DFT results

Within HISS, Se substituting for P (next to 2 Al and 2 In) in In2Al4N3P3 [Cm] (8.33% Se) is found to have a density of states within about 0.4 eV of the Fermi level of 0.059 states/eV per atom. LaYAl2 [I4/mmm] was studied in HSEsol, where its density of states within about 0.4 eV of the Fermi level equals 0.293 states/eV per atom. A neutral V_N center (site 4 of 5) in Ti3Cr3CN5 [P3m1] (48-atom cell) was studied in HSE (remark: not the ground state), where its density of states within about 0.4 eV of the Fermi level equals 0.164 states/eV per atom, its spin polarisation near the Fermi level equals -15.89 %, its net spin moment of the cell equals 33.83 μB and its largest spin moment on one atom equals 2.658 μB. TaFeB4 [P6/mmm] was studied in DFT-LDA, where its density of states within about 0.4 eV of the Fermi level equals 0.404 states/eV per atom. Ba6Mg2In [Fmmm] was studied in DFT-LDA, where its density of states within about 0.4 eV of the Fermi level equals 0.908 states/eV per atom. A neutral V_Zn center in HfNbZn2 [P4/mmm] (32-atom cell) was studied in GGA-PBEsol, where its density of states within about 0.4 eV of the Fermi level equals 0.706 states/eV per atom. A neutral Ar interstitial in Sr2Rh4AgSn3 [P-4m2] (30-atom cell) was studied in r²SCAN, where its density of states within about 0.4 eV of the Fermi level equals 0.453 states/eV per atom. A Sn_Mg center in Mg3RhPd2Ga3 [P-62m] (1 in 9) was studied in GGA-PBEsol, where its density of states within about 0.4 eV of the Fermi level equals 0.386 states/eV per atom. Ta3B4 [Immm] was studied in vdW-DF3-opt1, where its density of states within about 0.4 eV of the Fermi level equals 0.275 states/eV per atom. A neutral F_i center in Zr2TiS2Se4 [P3m1] (36-atom cell) was studied in rVV10, where its density of states within about 0.4 eV of the Fermi level equals 0.194 states/eV per atom. Within r2SCAN+SOC, a W_V center in ZrVAg [P4/nmm] (1 in 8) is found to have a density of states within about 0.4 eV of the Fermi level of 0.836 states/eV per atom. A Sn_Ga center (site 2 of 3) in La2CuGa4Al3 [C222] (1 in 12) was studied in GGA-PBEsol, where its density of states within about 0.4 eV of the Fermi level equals 0.347 states/eV per atom. A neutral Y vacancy in YAsTe [P4/nmm] (48-atom cell) was studied in MS-PBEl (remark: doubtful: the cells may differ in a second way, such as a distortion that only some of them made, so their differences needn't come from the stated change), where its density of states within about 0.4 eV of the Fermi level equals 0.359 states/eV per atom. ZrW2CrMo2N6 [P312] was studied in MS-PBEl, where its density of states within about 0.4 eV of the Fermi level equals 0.485 states/eV per atom. Within HSEsol, Ti2NiAl [P4/mmm] is found to have a density of states within about 0.4 eV of the Fermi level of 0.754 states/eV per atom. EuHg [Pm-3m] was studied in rMS-RPBEl, where its density of states within about 0.4 eV of the Fermi level equals 3.012 states/eV per atom, its spin polarisation near the Fermi level equals 80.26 % and its largest spin moment on one atom equals 6.604 μB. Within HSE03, Nb2Rh3Ni3 [Pmmm] is found to have a density of states within about 0.4 eV of the Fermi level of 0.447 states/eV per atom. Within r2SCAN+D3(BJ)+SOC, D019 Ti3Sn [P6_3/mmc] is found to have a density of states within about 0.4 eV of the Fermi level of 1.073 states/eV per atom. Within OFR2, a neutral Ta-on-Co antisite in TaRuCoZn [F-43m] (32-atom cell) is found to have a density of states within about 0.4 eV of the Fermi level of 0.432 states/eV per atom. Within r²SCAN, an Al_Pt center in Ba4PtPd2 [I-42d] (1 in 4) is found to have a density of states within about 0.4 eV of the Fermi level of 0.539 states/eV per atom. An In_V center in A15 V3Pd (1 in 24) was studied in r²SCAN, where its density of states within about 0.4 eV of the Fermi level equals 1.149 states/eV per atom. Within HSE, a neutral Zn_Cu center (site 3 of 3) in Pt2Cu5Zn [Pbam] (32-atom cell) is found to have a density of states within about 0.4 eV of the Fermi level of 0.164 states/eV per atom. Within HSE12s, Ti6CN2 [P42/mnm] is found to have a density of states within about 0.4 eV of the Fermi level of 0.376 states/eV per atom. Within DFT-LDA, Pt10NiPd [Cm] is found to have a density of states within about 0.4 eV of the Fermi level of 1.663 states/eV per atom, a spin polarisation near the Fermi level of -9.44 % and a largest spin moment on one atom of 0.652 μB. TaW3Mo3N7 [Cm] was studied in optPBE-vdW, where its density of states within about 0.4 eV of the Fermi level equals 0.496 states/eV per atom. RuCu5 [C2/m] was studied in r2SCAN+D3(BJ), where its density of states within about 0.4 eV of the Fermi level equals 0.485 states/eV per atom. Within DFT-LDA, a Sn_As center in Ti2As [Pnma] (1 in 8) is found to have a density of states within about 0.4 eV of the Fermi level of 0.906 states/eV per atom. A Si_Ge center in a sheet of TaGeTe4 (1 in 6) was studied in GGA-PBEsol, where its density of states within about 0.4 eV of the Fermi level equals 0.359 states/eV per atom. Sr2CaYMg8Pt4 [Cm] was studied in r²SCAN, where its density of states within about 0.4 eV of the Fermi level equals 0.517 states/eV per atom and its energy of mixing from SrCaMg4Pt2 and SrYMg4Pt2 in the Amm2 structure equals 0.797 meV/atom. Within r²SCAN, a neutral V_N center (site 1 of 6) in TiTa3W2N6 [P3m1] (48-atom cell) is found to have a density of states within about 0.4 eV of the Fermi level of 0.333 states/eV per atom, a spin polarisation near the Fermi level of -11.24 %, a net spin moment of the cell of 1.363 μB and a largest spin moment on one atom of 0.218 μB. Within GGA-PBEsol, a neutral V_Nb center (site 5 of 5) in TaNb14Mo [P4/mmm] (32-atom cell) is found to have a density of states within about 0.4 eV of the Fermi level of 1.213 states/eV per atom. Within r²SCAN, a neutral V_Mo center (site 1 of 2) in NbMo5Pt2 [P-4m2] (32-atom cell) is found to have a density of states within about 0.4 eV of the Fermi level of 0.995 states/eV per atom.